Simulation summary

[r2SCAN] Co2Sr5N4 (P4/ncc, tetragonal): nearest neighbours (Co–N) = 1.79 Å, nearest neighbours (Sr–N) = 2.56 Å